Calculated properties

We ran PBE+U on Mn3ReO6 (P-1) and found that its net magnetic moment μ is 0.40 μB per atom.